DFT results

Sr2BiTaO6 (space group R-3, No. 148) by SevenNet-0 (machine-learned potential) -> average volume per atom 15 A^3/atom
ZrSn2S2Se4 (space group C2/m, No. 12) by PET-OMAD-S+D3(BJ) (machine-learned potential) -> bulk elastic modulus 42 GPa
Ni2AuPb (space group P4/mmm, No. 123) by HSE06 -> DOS within ~0.2 eV of E_F 0.317 states/eV per atom, average Fermi velocity 6.608 10⁵ m/s
BWO (space group Aea2, No. 41), ε_[010] = -2.25%, uniaxial by r²SCAN+SOC -> E_strained − E_unstrained 1.750 meV atom⁻¹, uniaxial stress (tension positive) -1.791 GPa
chromium(II) selenide (space group P63/mmc, No. 194) by PBEsol (remark: not the ground state) -> wavenumber of the lowest-lying optical phonon at the Brillouin zone centre (negative if imaginary) 159.4 cm⁻¹
NbWSSe3 (space group P3m1, No. 156), at p = 8 GPa by rVV10 (remark: without LO-TO splitting) -> ω_max(Γ) 400 cm⁻¹
CsAlSe3 (space group Cc, No. 9), (001) biaxial strain, ε = +0.8% by r2SCAN (remark: doubtful: two programs disagree under PBEsol) -> average volume per atom 34 A^3/atom
AgNCO (space group P21/m, No. 11), ε_[100] = -4.5%, uniaxial by LDA (remark: doubtful: it relaxed to a cell whose proportions differ from the given one's by over 8%) -> E_strained − E_unstrained 3.695 meV atom⁻¹, uniaxial stress (tension positive) -1.975 GPa